Simulation summary

## BaSr3Au3 (space group Cmcm)
r²SCAN results
average Ba Bader charge: 0.99 e
average Sr Bader charge: 1.23 e
average Au Bader charge: -1.56 e

## KAgUCl₆ (space group #163)
r²SCAN+U results
average K Bader charge: 0.89 e
average Ag Bader charge: 0.64 e
average U Bader charge: 2.45 e
average Cl Bader charge: -0.66 e